{"formula": "4H-SiC (space group P6₃mc) in which Be replaces 2.78% of the C atoms (1.3×10²¹ cm⁻³)", "case": "dopants: neutral and periodic, site: quasi-cubic, neighbors: 4 Si, lattice: undoped r2SCAN, site symmetry: 3m, SOC: off", "xc": "HSE06 on r²SCAN geometries", "remark": "not checked against measurements; another form is close in energy, and other methods may prefer it; the valence band edge is ill-defined", "calculated mean energy of the third-lowest majority-spin in-gap impurity band relative to the VBM [eV]": 0.940, "calculated bottom of the third-lowest majority-spin impurity band in the gap (above the valence band edge) [eV]": 0.89, "calculated top of the third-lowest majority-spin impurity band in the gap (above the valence band edge) [eV]": 1.10, "occupancy of the third-lowest majority-spin impurity band within the band gap [%]": 100, "share on Be of the third-lowest majority-spin impurity band in the gap [%]": 25, "share on Be's neighbors of the third-lowest majority-spin impurity band in the gap [%]": 27}
{"formula": "4H-SiC:V (P63mc, [V] = 1.3×10²¹ cm⁻³, 2.78% of Si sites)", "case": "neutral dopants periodically arranged on quasi-cubic sites (4 C neighbors, Cs symmetry), undoped lattice constants from r2SCAN, SOC omitted", "xc": "LAK on r²SCAN geometries", "remark": "not checked against measurements; another form is close in energy, and other methods may prefer it", "calculated mean energy of the third-lowest majority-spin in-gap impurity band relative to the VBM [eV]": 2.81, "calculated bottom of the third-lowest majority-spin impurity band in the gap (above the valence band edge) [eV]": 2.68, "calculated top of the third-lowest majority-spin impurity band in the gap (above the valence band edge) [eV]": 3.10, "occupancy of the third-lowest majority-spin impurity band within the band gap [%]": 0.0, "share on V of the third-lowest majority-spin impurity band in the gap [%]": 57, "share on V's neighbors of the third-lowest majority-spin impurity band in the gap [%]": 10}